compound; symmetry; system; theory; remark; result
gaseous SiO(OH)2; -; name: dihydroxooxosilicon; ωB97X-D3(BJ); -; "shortest centre–ligand Si–O bond distance 1.512 angstrom; max. central atom-ligand distance d(Si-O) 1.615 angstrom; θ_min(O–Si–O) 104 degrees; max. bond angle O-Si-O 128 degrees"
gaseous Si(OH)(OMe)2⁻; -; singlet, anion of: hydroxodimethoxosilicon; ωB97X-D3(BJ); -; "shortest centre–ligand Si–O bond distance 1.729 angstrom; max. central atom-ligand distance d(Si-O) 1.766 angstrom; θ_min(O–Si–O) 93 degrees; max. bond angle O-Si-O 102 degrees"
gaseous Si(OMe)3(O2CH); -; -; PBE0-D3(BJ); -; "shortest Si-O bond length (center to ligand) 1.608 angstrom; longest Si-O bond length, centre to ligand 2.972 angstrom; intrinsic atomic orbital charge on the central Si 1.83 e; atoms-in-molecules (AIM) charge of the central Si atom 3.27 e"
SiO2; #152; low-quartz structure, tension ∥ [10-1-1], all other σ_ij = 0; r2SCAN; the indices depend on the axes' setting, which may be turned 180° about c from the usual one; "shortest interatomic distance d(Si–O) at the highest stress for pairs that were neighbours before straining 1.61 angstrom; d_max(Si–O) at peak stress over pairs that are neighbors at zero strain 1.62 angstrom"